Boltzmann equation in r2SCAN+U+rVV10 predicts that MnV3Cl8 in P-3m1 (temperature: 300) (remark: without scattering by spins) has an isotropic average of κ_ph (300 K, r²SCAN+U including dispersion interactions) of 9.7 W/(m K), a lattice thermal conductivity along the least conductive direction at 300 K (BTE, r2SCAN+U) of 0.69 W/(m K) and a ratio of κ_ph along the most conductive direction to that along the least conductive (300 K, Boltzmann equation, r²SCAN+U) of 20.58.
Boltzmann equation in r2SCAN+U+rVV10 predicts that scacchite (MnCl2) in R-3m (temperature: 300) (remark: without scattering by spins) has an isotropic average of κ_ph (300 K, r²SCAN+U including dispersion interactions) of 4.1 W/(m K), a lattice thermal conductivity along the least conductive direction at 300 K (BTE, r2SCAN+U) of 1.09 W/(m K) and a ratio of κ_ph along the most conductive direction to that along the least conductive (300 K, Boltzmann equation, r²SCAN+U) of 5.17.
Boltzmann equation in r2SCAN+U+rVV10 predicts that Ni₂TiO₄ (nickel orthotitanate) in Fd-3m (temperature: 300) (remark: without scattering by spins) has an isotropic average of κ_ph (300 K, r²SCAN+U including dispersion interactions) of 25.6 W/(m K), a lattice thermal conductivity along the least conductive direction at 300 K (BTE, r2SCAN+U) of 25.59 W/(m K) and a ratio of κ_ph along the most conductive direction to that along the least conductive (300 K, Boltzmann equation, r²SCAN+U) of 1.00.
Boltzmann equation in r2SCAN+U+rVV10 gives GeNiO₃ in R-3 (temperature: 300) (remark: without scattering by spins) an isotropic average of κ_ph (300 K, r²SCAN+U including dispersion interactions) of 19.8 W/(m K), a lattice thermal conductivity along the least conductive direction at 300 K (BTE, r2SCAN+U) of 18.16 W/(m K) and a ratio of κ_ph along the most conductive direction to that along the least conductive (300 K, Boltzmann equation, r²SCAN+U) of 1.14.